- VNiB (F-43m): DFT-r2SCAN formation energy from the elements -0.19 eV atom⁻¹
- Ba12Zn7N6 (P-3), spin-paired calculation: DFT-r2SCAN formation energy from the elements -0.49 eV atom⁻¹
- CsCuMgF6 (Cm): r2SCAN+U formation energy from the elements -2.74 eV atom⁻¹
- spinel manganese ferrite (Fd-3m): r2SCAN+U+rVV10 formation energy from the elements -1.83 eV atom⁻¹; vs measured: formation enthalpy = -1228.8 kJ/mol, or -1.8194 eV/atom (cubic, 298 K)
- Cs3CdO2(NO3) (P-1): DFT-r2SCAN formation energy from the elements -1.12 eV atom⁻¹
- P2S7 (P-1): r2SCAN+rVV10 formation energy from the elements -0.17 eV atom⁻¹
- Li3ScNi2 (P3): DFT-r2SCAN formation energy from the elements -0.16 eV atom⁻¹
- CaMnGeO5 (C2/c): DFT-r2SCAN formation energy from the elements -2.35 eV atom⁻¹
- Cu3O4 (P21/c): DFT-r2SCAN formation energy from the elements -0.67 eV atom⁻¹
- CsNa2YBi2 (Pmc21): DFT-r2SCAN formation energy from the elements -0.69 eV atom⁻¹
- Fe3Au (Pm-3m): DFT-r2SCAN formation energy from the elements 0.10 eV atom⁻¹
- ZrTi2N4 (Fd-3m): DFT-r2SCAN formation energy from the elements -1.62 eV atom⁻¹